DFT results

Compound  Symmetry  Case  Functional  Remark  Result
orthorhombic PtNi₂Cu₅  Pbam, #55  Ag substitutional on Pt, substituted fraction x = 1/4  MS-PBEl  doubtful: it includes the strain energy of another functional's geometry  ΔE_sub 1.0 eV
tetragonal UPTe  I4/mmm, #139  Se substitutional on P, substituted fraction x = 1/10  DFT (PBEsol)  -  a-axis lattice constant 4.034 Å; cell length c 16.51 Å; average bond length at the dopant site (8 nearest neighbors) 2.915 Å; ΔV/V (per-atom volumes) 1.048 %
rhombohedral KBS₂  R3̄c, #167  Cs substitutional on K, substituted fraction x = 1/6  PET-OMAD-S (machine-learned potential)  -  ΔE_sub 0.0 eV
trigonal Al₇InP₈  P3̄m1, #164  -  hybrid DFT (HSE06)  -  average DOS within approximately ±0.4 eV of the Fermi level 0.141 states/eV per atom
4H-ZnS  P6₃mc, #186  Be substitutional on Zn (site 1 of 2), substituted fraction x = 1/16  r2SCAN+SOC  -  ΔE_sub -0.3 eV
cubic BaSrAl₄  F4̄3m, #216  Ca substitutional on Sr, substituted fraction x = 1/4  DFT (r2SCAN)  -  ΔE_sub 0.0 eV
monoclinic TaSi₇C₈  Cm, #8  -  GFN1-xTB (tight binding)  -  average DOS within approximately ±0.4 eV of the Fermi level 0.179 states/eV per atom
Ti6Pt7Al16  Fm-3m  -  TM  -  average DOS within approximately ±0.4 eV of the Fermi level 0.336 states/eV per atom
cubic SrGeF₆  Fm3̄m, #225  (001) slab, thickness t = 12.6 Å  hybrid DFT (HSE06)  -  EA 2.3 eV
hexagonal Ti₄In₃  P6₃/m, #176  (0001) slab, thickness t = 11.8 Å  DFT (r2SCAN)  -  average DOS within approximately ±0.2 eV of the Fermi level 1.151 states/eV per atom
tetragonal Fe₅B₂Si  I4/mcm, #140  Mg substitutional on Si, substituted fraction x = 1/4  DFT (PBEsol)  doubtful: it relaxed to a cell whose proportions differ from the given one's by over 8%  ΔE_sub 3.3 eV
Sc2In3AlN6  Pmm2  C substituting for N (site 4 of 6), 1 in 12  DFT (r2SCAN)  -  a-axis lattice constant 3.188 Å; b lattice parameter 4.539 Å; cell length c 9.664 Å; average bond length at the dopant site (6 nearest neighbors) 2.284 Å; ΔV/V (per-atom volumes) 0.959 %